Calculated properties

orthorhombic Sc₅InGa₆ (space group Immm) | r²SCAN | mean Bader charge (Sc) 1.36 e | mean Bader charge (In) -0.28 e | mean Bader charge (Ga) -1.09 e
Ba2MnS4 (space group I4/mmm) | r2SCAN+rVV10 | mean Bader charge (Ba) 1.48 e | mean Bader charge (Mn) 1.34 e | mean Bader charge (S) -1.08 e
MgPt6Al8 (space group R-3) | r²SCAN | mean Bader charge (Mg) 1.62 e | mean Bader charge (Pt) -3.00 e | mean Bader charge (Al) 2.05 e
cubic YMgFe₄ (space group F4̄3m) | r²SCAN | mean Bader charge (Y) 1.45 e | mean Bader charge (Mg) 1.50 e | mean Bader charge (Fe) -0.74 e
triclinic C₆H₆B₂O₄F₂ (space group P1̄) | r2SCAN+rVV10 | mean Bader charge (C) -0.04 e | mean Bader charge (H) 0.46 e | mean Bader charge (B) 2.31 e | mean Bader charge (O) -1.44 e | mean Bader charge (F) -0.70 e
AlCrMoO6 (space group P42nm) | r2SCAN+U | mean Bader charge (Al) 2.60 e | mean Bader charge (Cr) 1.93 e | mean Bader charge (Mo) 2.97 e | mean Bader charge (O) -1.25 e
monoclinic Ba₄IrAuI₂ (space group P2/m) | r2SCAN+rVV10 | mean Bader charge (Ba) 1.22 e | mean Bader charge (Ir) -1.87 e | mean Bader charge (Au) -1.31 e | mean Bader charge (I) -0.84 e
orthorhombic Y₃In₅ (space group Cmmm) | r²SCAN | mean Bader charge (Y) 1.41 e | mean Bader charge (In) -0.85 e
orthorhombic CsCe₂S₆ (space group Amm2) | r2SCAN+rVV10 | mean Bader charge (Cs) 0.83 e | mean Bader charge (Ce) 1.92 e | mean Bader charge (S) -0.78 e
tetragonal TiNbPdCu (space group P4mm) | r²SCAN | mean Bader charge (Ti) 1.26 e | mean Bader charge (Nb) 0.20 e | mean Bader charge (Pd) -1.02 e | mean Bader charge (Cu) -0.44 e
tetragonal IrPd₄In₅ (space group P4/mmm) | r²SCAN | mean Bader charge (Ir) -0.96 e | mean Bader charge (Pd) -0.61 e | mean Bader charge (In) 0.68 e
hexagonal Ta₂Cr₃Ge (space group P6₃/mmc) | r²SCAN | mean Bader charge (Ta) 0.74 e | mean Bader charge (Cr) -0.13 e | mean Bader charge (Ge) -1.10 e